First-principles data

| formula | symmetry | system | theory | remark | result |
|---|---|---|---|---|---|
| adsorbed Sn cluster of size n = 3 on Rh(111) | - | lowest heaped or upright form | PBEsol | - | d_min(Sn-Sn) in the cluster 2.84 angstrom; shortest interatomic distance to Rh in the surface 2.60 angstrom; overall charge state of the cluster from Bader charge analysis 0.94 e; cluster net spin magnetic moment from Hirshfeld analysis 0.0 μB; E_adh (vs. isolated cluster at its as-adsorbed geometry, positive if bound) 6.94 eV |
| oxygen-vacancy–sulfur complex near the interface of an amorphous HfO2 film on amorphous In2O3 | - | 0.6 Å into the amorphous In2O3 from interface 1 | r²SCAN | one site in one model; the glass itself may hold the carrier; the passivant doesn't stay bonded at the defect; includes a wider rearrangement of the stack; the same calculation in HSE06 missed its lab check | (+6/0) charge transition level above the VBM of amorphous In2O3 1.09 eV |
| SnF4(001) facet | - | reaction Sn* + 4 F* + 2 Hdmae(g) → Sn vacancy + SnF2(dmae)2(g) + 2 HF(g) (dmae = 2-dimethylaminoethoxide) at a top Sn atom (originally bonded to 6 F), 1.65 nm² cell | HSE06-D3(BJ)//r2SCAN+rVV10 | r2SCAN+rVV10 missed its lab check on which materials etch | overall reaction energy per atom removed 2.90 eV |
| HfZrO4 | Pc | Au on Hf's site, polar orthorhombic phase, Hf and Zr in alternate (001) planes, charge 0, spin 1/2, about C1 symmetry, nucleus: Hf with 7 O at 2.05 to 2.25 Å, 4.56 Å from the atom with the most spin | HSE06 | - | local spin population from Voronoi analysis 0.000 electrons |
| decomposition of CH3CH2CH2C* into CH3CH2CHC* and H* over the Mo/Si-terminated (110) facet of MoSi2 in its tetragonal phase | - | - | RPBE//rev-vdW-DF2 | not checked against measurements | reaction energy E_rxn, non-interacting separate adsorbates 0.34 eV |
| SiH3SiHSiH3 adsorbed on Co/Si-terminated CoSi(100) precovered with 1.9 (EtCp) per nm² | - | 1.56 nm² cell | RPBE//rev-vdW-DF2 | the same calculation in rev-vdW-DF2 missed its lab check on clean surfaces | formation energy relative to SiH4(g) and H2(g) -1.25 eV |
| amorphous mixed oxide of indium, gallium and zinc in the atomic proportions 1:3:2 | - | O atom (neighbours Ga at 1.83 Å (which has 4 O), Ga at 1.88 Å (4 O), Zn at 2.02 Å (4 O)), defect-free, quenched sample 5, 1 eV broadening, energy scale calibrated to ZnO's measured peak | r2SCAN with a full core hole | such values missed their lab check; a learned potential made the glass | X-ray absorption onset E_onset at the O K edge (0.25 Mb criterion) 532.61 eV; center of mass of the O K-edge XAS spectrum between 528 and 548 eV 538.79 eV; X-ray absorption peak energy E_p (O K edge, 1st of 3 peaks) 534.6 eV; photon energy of O K-edge absorption peak 2 of 3 537.0 eV; hν at O K-edge XAS peak 3 of 3 543.7 eV |
| reaction Ru(PhEt)(chd)* → Ru(chd)* + PhEt* on Ru(0001) precovered with 7.5 O per nm² | - | 1.59 nm² cell, PhEt: ethylbenzene, chd: 1,3-cyclohexadiene | rev-vdW-DF2 | - | r(Ru···C) of the scissile bond in the transition structure 2.17 angstrom; imaginary frequency of the transition state (magnitude, rigid slab) 114 cm-1; Q_ads^TS (Bader, net) 0.58 e; zero-point energy contribution to the forward activation barrier 0.04 eV |
| non-crystalline GeSe2 | - | one H2 molecule, at one cell's lowest site, centred 3.45 Å from the nearest atom of the undisturbed glass, closest contact H to Se 3.25 Å, at rest | r2SCAN+rVV10 | a learned potential made the glass | net AIM charge on the molecule -0.02 e; molecular bond length 0.748 angstrom; maximum host-atom displacement 0.10 angstrom; host strain energy 0.00 eV |
| clean Si(111) 2×2 surface with Si adatoms | - | reaction InCl3(g) → InCl2* + Cl* (dissociative adsorption; InCl2 goes to the Si rest atom and Cl to the Si adatom) at an adatom and the nearest rest atom (bare Si and bare Si), 1.54 nm² cell | r2SCAN+rVV10 | this method missed its lab check on barriers; no saddle was found | activation energy from the start of the reaction path 0.00 eV |
| amorphous In-Ga-Zn oxide (In:Ga:Zn = 3:1:1) | - | O atom (bonded to 2 In and 1 Ga; 3.37 Å from the defect) at an O vacancy (charge 0; the missing O was bonded to 2 In and 2 Zn; nearest metals Zn at 1.6 Å, Zn at 1.8 Å, In at 1.8 Å, In at 2.5 Å and Zn at 3.7 Å) | LAK on r2SCAN geometries | such values missed their lab check; a learned potential made the glass | ¹⁷O C_Q 3.73 MHz |
| reaction Al(C2H5)(acac)* → Al(acac)* + C2H5* on Al-terminated NiAl(100) | - | acac: acetylacetonate | harmonic transition-state theory on optB88-vdW//rev-vdW-DF2 | the same calculation in rev-vdW-DF2 missed its lab check on barriers; the barrier may be far too high, as the top wasn't joined to the reactant; no saddle, as the path falls straight to the products | log10 of the rate constant of the forward reaction in s⁻¹ at 200 °C 0.7; log10 of the rate constant of the forward reaction in s⁻¹ at 300 °C 2.9; log10 of the rate constant of the forward reaction in s⁻¹ at 400 °C 4.4; log10(k_rev/s⁻¹) at 300 °C, per site at unit coverages 7.1 |
| pristine AlN(10-10) | - | ordered monolayer of the carboxylic acid C7H6O2 (R-COOH → RCOO* + H*, R = phenyl, H* on a surface anion), 3.24 molecules per nm², 1 per cell | optB88-vdW on rev-vdW-DF2 geometries | not checked against measurements | SAM formation energy per molecule vs the unfunctionalized surface and gas-phase precursor (negative if exothermic) -5.09 eV |
| bare W(110) | - | C atom (in C4H10O2P; bonded to 3 H and C) of reacted BuPO3H2 (split into C4H10O2P (on W) and OH (on W)), coverage 0.67 per nm² | r2SCAN+rVV10 | other products may be lower | d_C-H 1.09 angstrom; d(C–C) 1.52 angstrom; height above the topmost non-hydrogen atom of the adsorbate-free surface 3.8 angstrom |
| hydroxylated m-HfO2(-111) with 2.3 terminal and 2.3 bridging OH groups per nm² | - | band of the Hf-O stretch of OH bonded to two Hf (the lower in wavenumber of 2 such; one mode per cell) at the reacting site after the step O-H* + HfCl4 → O-HfCl3* + HCl, 1.3 nm² cell | r2SCAN+rVV10 | such values missed their lab check in r2SCAN+rVV10; the product may have lower forms; less sure, as it couples to atoms that were held | wave number (harmonic) 437 cm-1; harmonic frequency of the deuterated isotopologue (D replacing H) 424 cm-1 |
| β-phase ZrF4(100) | - | reaction Zr(tfac)2* + F* + Htfac(g) → Zr(tfac)3* + HF(g) (tfac = trifluoroacetylacetonate) at a top Zr atom (originally bonded to 6 F), 1.54 nm² cell | ωB97M-V//r2SCAN+rVV10 | not checked against measurements; a state may be metastable; crowded by its periodic images | reaction energy of the ligand's uptake -0.02 eV |